Calculated properties

Task: estimate the optB88-vdW result for Zn replacing In (ZnIn) (site 1 of 2) in In3Te4 (indium telluride) (space group R-3m) (1 out of 12) (remark: doubtful: it includes the strain energy of another functional's geometry).
Answer: substitution energy E_sub 0.35 eV

Q: What does DFT (LDA) give for Ni replacing Al (NiAl) in BaLaAl2Ge2 (barium lanthanum aluminum germanide) (space group P-3m1) (1 out of 8) (remark: doubtful: it includes the strain energy of another functional's geometry)?
A: The substitution energy E_sub is -0.33 eV.

Q: What does DFT (PBEsol) give for Be replacing Pb (BePb) in clausthalite (PbSe) (1 out of 16)?
A: The substitution energy E_sub is 0.56 eV.

Q: What does DFT (LDA) give for Zn replacing Zr (ZnZr) in ZrS3 (zirconium sulfide) (space group P2_1/m) (1 out of 8) (remark: doubtful: it includes the strain energy of another functional's geometry)?
A: The substitution energy E_sub is 5.76 eV.

Task: estimate the BEEF-vdW result for S replacing Se (SSe) in a sheet of TiSe2 (titanium selenide) (1 out of 24) (remark: doubtful: it includes the strain energy of another functional's geometry).
Answer: substitution energy E_sub -0.39 eV

Q: What does hybrid DFT (HSE06) give for Li replacing Mg (LiMg) in Ca2MgS3 (calcium magnesium sulfide) (space group P-3m1) (1 out of 4) (remark: doubtful: it includes the strain energy of another functional's geometry)?
A: The substitution energy E_sub is 2.63 eV.

Q: What does optPBE-vdW give for Mg replacing Bi (MgBi) in Bi4O12Si3 (space group I-43d) (1 out of 8) (remark: doubtful: it includes the strain energy of another functional's geometry)?
A: The substitution energy E_sub is -0.88 eV.

Q: What does hybrid DFT (HSE06) give for B substituting for Zn (site 1 of 2) in MgHgZn2Te4 (space group I-4) (1 in 8) (remark: doubtful)?
A: The substitution energy E_sub is 3.61 eV.